Formula & Symmetry & System & Theory & Result \\
\hline
InRh$_{5}$Ta$_{4}$ & P4/mmm & - & HSE12s & electronic DOS in a window of about ±0.2 eV centered on the Fermi energy 0.607 states/eV per atom \\
rocksalt NpSb (001) & - & film 15.3 angstroms in thickness & r2SCAN & electronic DOS in a window of about ±0.2 eV centered on the Fermi energy 1.045 states/eV per atom; spin polarization near the Fermi level 96.71 %; largest atomic spin magnetic moment 3.815 μ_B \\
Bi$_{2}$Pd$_{5}$Sr & - & (001) film, ~12 Å thick, indexed on the ordered crystal's axes & r2SCAN & electronic DOS in a window of about ±0.2 eV centered on the Fermi energy 0.576 states/eV per atom \\
BiBa$_{2}$ (100) & I4/mmm & film 10.4 angstroms in thickness & LDA & electronic DOS in a window of about ±0.2 eV centered on the Fermi energy 0.471 states/eV per atom \\